crystal; system; functional; remark; BE(W 4f7/2) relative to the Fermi edge with single-line experimental calibration [eV]; ΔEB(W 4f7/2) relative to the substrate line [eV]
pristine tungsten (110) substrate; "surface W atom (bonded to H and 10 W, and to S of the adsorbate; 0.1 Å above the adsorbate-free surface's top heavy atom) beside reacted PhSH (split into C6H5S (on W) and H (on W)), areal coverage of 0.88 per square nanometer"; RPBE ΔSCF on r2SCAN+rVV10 geometries; "its lab check passed, but had no case like this; other products may be lower"; 31.32; -0.07